a-Ga-Zn-O (cation ratio Ga:Zn = 5:1), Ga atom (bonded to 4 O; 3.37 Å from the defect) at an O vacancy holding one H (charge +1; as H on metal; the missing O was bonded to 2 Ga and 1 Zn; nearest metals Ga at 1.8 Å, Ga at 2.2 Å, Zn at 2.4 Å, Ga at 2.9 Å and Ga at 3.1 Å)
functional: LAK on r2SCAN geometries
remark: such values missed their lab check; a learned potential made the glass
⁷¹Ga NMR quadrupolar coupling parameter C_Q: -23.1 MHz

amorphous Ga-Zn oxide (Ga:Zn = 2:1), Ga atom (bonded to 4 O; 3.65 Å from the defect) at an O vacancy (charge +2; the missing O was bonded to 2 Ga and 2 Zn; nearest metals Ga at 2.1 Å, Ga at 2.3 Å, Zn at 2.4 Å, Zn at 2.7 Å and Ga at 3.6 Å)
functional: DFT-r2SCAN
remark: such values missed their lab check; a learned potential made the glass
⁷¹Ga NMR quadrupolar coupling parameter C_Q: 14.4 MHz
quadrupolar asymmetry: 0.84